First-principles data

Compound & Theory & net Bader charge of the adsorbate [e] & Work function change upon adsorption at one adsorbate per 1.0 nm² [eV] & Harmonic ν$_{max}$ of the adsorbate [1/cm] \\
\hline
CH2C(C)CH2 adsorbed on Al-terminated NiAl(100) & rev-vdW-DF2 & -2.64 & 0.00 & 3058 \\